Simulation summary

With PBEsol, we obtain for monoclinic AgHg₂InS₂Se₂ (Cm) a relative energy vs. Fmm2 ordering of -1.667 meV atom⁻¹.